crystal	system	theory	remark	(0/-1) charge transition level above the VBM of In$_{0.5}$Ga$_{0.5}$As [eV]
As dangling bond (backed by one Al, one Ga and one In) with added S near the interface of Al$_2$O$_3$ on As-terminated In$_{0.5}$Ga$_{0.5}$As(001)	interface 2: In$_{0.5}$Ga$_{0.5}$As(001)/Al$_2$O$_3$, lower In$_{0.5}$Ga$_{0.5}$As face, As termination, 0.8 Å into In$_{0.5}$Ga$_{0.5}$As	TASK	one site in one model; a lower structure may be missing; the passivant also bonds to other atoms; a nearby site is lower; a lower state of another sort isn't counted; the same calculation in HSE06 missed its lab check	0.36